{"compound": "elementary step CCC(CH3)CO* + O* → CCC(CH2)CO* + OH* on Ru(10-15)", "method": "optB88-vdW//rev-vdW-DF2", "remark": "not checked against measurements", "ΔE of reaction with adsorbates at infinite separation [eV]": 0.41}
{"compound": "bare (111) face of copper", "system": "reaction Hf(NMe2)4 → C8H23HfN4* + H* (by C-H scission; Hf(NMe2)4 = tetrakis(dimethylamido)hafnium) at a full inhibitor layer of HCOOH (bound by HCOOH → CHO2* + ½ H2; 6.7 per nm²), less one molecule per cell,, in-plane cell area 1.48 nm²", "method": "r²SCAN+rVV10", "remark": "not checked against measurements; the inhibitors move aside, over an unknown barrier", "energy of the adsorbed products relative to the separated reactants [eV]": -1.83}
{"compound": "the reaction Ni(CH3N(CH3)CH2CHN(CH3)CH3)* → Ni* + CH3N(CH3)CH2CHN(CH3)CH3* on Ni-terminated δ-Ni2Si(100) (axes b < a < c)", "method": "optB88-vdW//rev-vdW-DF2", "remark": "this method puts whole depositions too far uphill", "ΔE of reaction with adsorbates at infinite separation [eV]": 0.10}
{"compound": "IrH(PF3)(ads) → Ir(PF3)(ads) + H(ads) on the Ir(111) surface", "method": "r²SCAN+rVV10//rev-vdW-DF2", "remark": "this method puts whole depositions too far uphill", "ΔE of reaction with adsorbates at infinite separation [eV]": 0.13}
{"compound": "H transfer from adsorbed CH3CH2OH to adsorbed acac, giving Hacac* + CH3CH2O*, on Rh(111)", "system": "Hacac: acetylacetone (enol), acac: acetylacetonate", "method": "r²SCAN+rVV10//rev-vdW-DF2", "remark": "not checked against measurements; the slab's lower magnetic state isn't used", "ΔE of reaction with adsorbates at infinite separation [eV]": -0.17}
{"compound": "transfer of one H atom from adsorbed cyclo[C(CH2CH3)CH2CH2CH2CH] to the surface, giving cyclo[C(CH2CH3)CH2CH2CHCH]*, on the silicon-terminated (111) facet of CoSi2", "method": "optB88-vdW//rev-vdW-DF2", "remark": "not checked against measurements", "ΔE of reaction with adsorbates at infinite separation [eV]": -0.02}
{"compound": "clean TiN(100)", "system": "reaction [C4H7O]* + Mo(PhEt)2 → [C4H7O]Mo(PhEt)* + PhEt (Mo(PhEt)2 = bis(ethylbenzene)molybdenum) at a full inhibitor layer of butanal (bound by butanal → C4H7O* + ½ H2; 5.6 per nm²), in-plane cell area 1.78 nm²", "method": "rev-vdW-DF2//r²SCAN+rVV10", "remark": "not checked against measurements; the separated products may be too high", "ΔE, separated reactants → separated products [eV]": 1.90}
{"compound": "bare Mo(110)", "system": "reaction benzotriazole → C6H4N3* + H* (by C-H scission), 1.12 nm² cell", "method": "rev-vdW-DF2//r²SCAN+rVV10", "remark": "not checked against measurements", "energy of the adsorbed products relative to the separated reactants [eV]": -3.85}
{"compound": "bare (110) face of tungsten", "system": "reaction [C5H7O2]* + HfCpCl3 → Cl* + [C5H7O2]Hf(C5H5)Cl2* (HfCpCl3 = trichloro(cyclopentadienyl)hafnium) at a full inhibitor layer of acetylacetone (enol) (bound by Hacac → C5H7O2* + ½ H2; 2.7 per nm²), in-plane cell area 1.48 nm²", "method": "rev-vdW-DF2//r²SCAN+rVV10", "remark": "not checked against measurements", "energy of the adsorbed products relative to the separated reactants [eV]": 0.19}
{"compound": "hydroxylated monoclinic HfO2(-111) with 2.3 terminal and 2.3 bridging OH/nm²", "system": "reaction O-H* + O-Hf(NEt2)3* → (O)2Hf(NEt2)2* + HNEt2 (later ligand exchange; following O-H* + Hf(NEt2)4 → O-Hf(NEt2)3* + HNEt2; the grafted Hf is bonded to two O of the surface), in-plane supercell area 1.31 nm²", "method": "r²SCAN+rVV10", "remark": "not checked against measurements", "ΔE_rxn (separated products) [eV]": 1.22, "reaction energy to separated products at the most favorable site found [eV]": 0.60, "ΔE_rxn (adsorbed products, before desorption) [eV]": 0.28, "desorption energy of the gaseous product [eV]": 0.94}
{"compound": "the reaction Al(CH3)2ClF* → Al(CH3)2F* + Cl* on Al/Rh-terminated RhAl(110)", "method": "rev-vdW-DF2", "remark": "this method puts whole depositions too far uphill", "ΔE of reaction with adsorbates at infinite separation [eV]": -0.38}
{"compound": "a-Si3N4 with 4.3 F/nm² and 4.3 NH/nm²", "system": "reaction N-H* + HfCl4 → N-HfCl3* + HCl, in-plane cell area 1.16 nm²", "method": "rev-vdW-DF2//r²SCAN+rVV10", "remark": "not checked against measurements; its edge-sharing tetrahedra may be unusually reactive; one patch of a glass that a learned potential made; the slab has a lower form", "energy of the adsorbed products relative to the separated reactants [eV]": 0.08, "ΔE, separated reactants → separated products [eV]": 0.37, "desorption energy of the gaseous by-product [eV]": 0.29}
{"compound": "Si(100)-(2×1), with one H on each dimer atom", "system": "reaction Si-H* + SiH2I2 → Si-SiH2I* + HI, 1.18 nm² cell", "method": "optB88-vdW//r²SCAN+rVV10", "remark": "not checked against measurements; other bonds change too", "energy of the adsorbed products relative to the separated reactants [eV]": 0.06, "ΔE, separated reactants → separated products [eV]": 0.33, "desorption energy of the gaseous by-product [eV]": 0.27}
{"compound": "OSG (SiCOH) with one methyl group per Si atom (modeled as Si22C22O33H66)", "system": "reaction Si-O + H2 → Si-H + H-O of one molecule with one Si-O bond, one bond chosen as representative, 1.64 Å long, coordination 2 O + 2 C at the attacked Si and 2 Si at the leaving O, angle at that O 149°", "method": "r²SCAN on r²SCAN+rVV10 geometries", "remark": "the same calculation in r2SCAN+rVV10 missed its lab check on reaction energies; the glass is a bond-switching model", "energy of reaction from the separated gas molecule and glass, negative when energetically favored [eV]": 1.26}
{"compound": "hydroxylated α-cristobalite SiO2(101) with 4.9 single silanols per nm²", "system": "reaction O-SiMe3* + OH → O-SiMe2(OH)* + Me (ligand's substitution by a radical; following O-H* + SiMe3(NMe2) → O-SiMe3* + HNMe2; the grafted Si is bonded to one O of the surface), in-plane supercell area 1.63 nm²", "method": "ωB97M-V//r²SCAN+rVV10 with a CCSD(T) cluster correction", "remark": "not checked against measurements; other bonds change too", "energy of reaction between isolated reactants and isolated products [eV]": -1.75, "E(adsorbed products) − E(separated reactants), before desorption [eV]": -2.00, "desorption energy of the gaseous product [eV]": 0.24}
{"compound": "organosilica glass (SiCOH) with Si:CH3 = 3:2 (model composition Si27C18O45H54)", "system": "reaction Si-O + HBr → Si-Br + H-O of one molecule with one Si-O bond, scissile bond 1.64 Å, one site picked for low product energy, Si reaction center bound to 3 O and 1 C, departing O bound to 2 Si at 134° from the scissile bond", "method": "rev-vdW-DF2 on r²SCAN+rVV10 geometries", "remark": "the same calculation in r2SCAN+rVV10 missed its lab check on reaction energies; the glass is a bond-switching model", "energy of reaction from the separated gas molecule and glass, negative when energetically favored [eV]": -0.18}
{"compound": "the reaction Al(Me-amd)* → Al* + Me-amd* on Al-terminated RuAl(100)", "system": "Me-amd: N,N'-dimethylacetamidinate", "method": "rev-vdW-DF2", "remark": "this method puts whole depositions too far uphill", "ΔE of reaction with adsorbates at infinite separation [eV]": -0.14}
{"compound": "the reaction Ti(CH3)I3* + H* → TiI3* + CH4* on Al-terminated γ-TiAl(110)", "method": "r²SCAN+rVV10//rev-vdW-DF2", "remark": "this method puts whole depositions too far uphill; the slab's lower magnetic state isn't used", "ΔE of reaction with adsorbates at infinite separation [eV]": 0.15}
{"compound": "elementary step AlHF* + * → AlF* + H* on Al3Ta(110) with Al termination", "method": "r²SCAN+rVV10//rev-vdW-DF2", "remark": "this method puts whole depositions too far uphill", "ΔE of reaction with adsorbates at infinite separation [eV]": 0.84}
{"compound": "dissociation of Ta(NH2)I2* into Ta(NH2)I* and I* on N-terminated ε-TaN(10-11)", "method": "optB88-vdW//rev-vdW-DF2", "remark": "this method puts whole depositions too far uphill", "ΔE of reaction with adsorbates at infinite separation [eV]": -0.47}
{"compound": "bare (110) face of tantalum", "system": "reaction aniline → C6H6N* + H* (by C-H scission), in-plane cell area 1.23 nm²", "method": "optB88-vdW//r²SCAN+rVV10", "remark": "not checked against measurements", "ΔE, separated reactants → adsorbed products, annealed surface [eV]": -3.49}
{"compound": "reaction Mo(N(CH3)2)2* → Mo(CH3NCH2)(N(CH3)2)* + H* on Si-terminated hexagonal MoSi2(10-11)", "method": "optB88-vdW//rev-vdW-DF2", "remark": "this method puts whole depositions too far uphill", "ΔE of reaction with adsorbates at infinite separation [eV]": 0.02}